DFT results

Within r2SCAN, Al on Hf's site next to interstitial Li in monoclinic HfO2 (space group P21/c) (charge 0, atom: Li with 5 O at 1.89 to 2.07 Å, 1 Al at 2.37 Å and 1 Hf at 2.72 Å, part of the defect) is found to have a Bader charge of Li (ground state) of 0.83 e.

Within r2SCAN, migration of the lithium interstitial in cubic W (tungsten) (space group Pm-3n) is found to have a Bader charge of Li (in the lowest state) of 0.74 e, a magnetic moment of Li (in the lowest state) of 0 μB, a relaxation volume (in the lowest state) of 9.5 Å³ and a shortest Li-W distance (in the lowest state) of 2.12 Å.

Within r2SCAN, Li migration by the vacancy mechanism in Ag (space group Fm-3m) (on Ag's site, paired with a vacancy of Ag) is found to have a Bader charge of Li (in the lowest state) of 0.87 e, a magnetic moment of Li (in the lowest state) of 0 μB, a relaxation volume (in the lowest state) of -7.9 Å³ and a shortest Li-Ag distance (in the lowest state) of 2.87 Å.

a single interstitial Li atom in a-W50Si20N30 (atom relaxed after insertion at the largest voids, unweighted mean over sites) was studied in r2SCAN (remark: a learned potential made the glass), where its Bader charge of Li (at rest) equals 0.84 e, its Bader volume of Li (at rest) equals 2.6 Å³, its magnetic moment of Li (at rest) equals 0 μB and its distance from Li to its nearest atom (at rest) equals 1.95 Å.

a single interstitial Li atom in a-TiSi2O6 (+1 charge state, average over supercells) was studied in r2SCAN (remark: a learned potential made the glass), where its Bader charge of Li (at the transition state of migration) equals 0.92 e, its net spin moment (at the transition state of migration) equals 0.0 μB, its distance from Li to its nearest atom (at the transition state of migration) equals 1.94 Å and its strain energy of the glass (at the transition state of migration) equals 0.67 eV.